Q: What does DFT (r2SCAN) give for Cr incorporated on the C sublattice (Cr_C) in orthorhombic Si2CN4 (space group Aea2)?
A: The Q_Bader(Cr), q = +2 is 1.82 e, the Q_Bader(Cr), q = +1 is 1.75 e, the Q_Bader(Cr), q = 0 is 1.58 e, the Q_Bader(Cr), q = -2 is 1.53 e and the Q_Bader(Cr), q = -3 is 1.62 e.